First-principles data

Task: estimate the r2SCAN result for a Zn atom (bonded to 4 O and 1 H; to 4 O without the defect; 2.01 Å from the defect) at interstitial H (charge -1; as H on metal; nearest metals In at 1.8 Å, Zn at 2.0 Å, Zn at 2.4 Å, Zn at 2.5 Å and In at 3.2 Å) in a-InGaZnO₄ at a low density of 5.24 g/cm³ (remark: such values missed their lab check; a learned potential made the glass; usually not the lowest form at this charge).
Answer: QCC C_Q for Zn-67 -27.6 MHz and electric field gradient asymmetry parameter 0.11